Simulation summary

the aqueous cleavage of the Si-N bond of Si(OH)-NH at a corner of the cage Si4(NH)6, whose other corners bear H (a cluster model of silicon nitride) by acid hydrolysis with H3O⁺, 3 further explicit waters, etchant at 1 mol/L, associative path
functional: r²SCAN-D4/SMD//B3LYP-D4
remark: this method missed its lab check; ωB97M-V's Si-N barriers are far below those from measured etch rates
Gibbs energy barrier at 25 °C (largest rise from the reactants or any minimum reached first): 22.0 kJ/mol
log10 of the Eyring rate per bond in s⁻¹ (25 °C, 1 mol/L of etchant): 8.9

aqueous cleavage of the Si-O bond of SiF2-O in the ring SiF2O(SiH2O)2 (a cluster model of strained SiO2) by acid hydrolysis with H3O⁺, with 3 extra explicit water molecules and 1 M etchant, via an associative route other than the lowest route identified
functional: r²SCAN-D4/SMD//B3LYP-D4
remark: this method missed its lab check; probably too high, as the hydronium must stay beside the bond
Gibbs energy barrier at 25 °C (largest rise from the reactants or any minimum reached first): 75.4 kJ/mol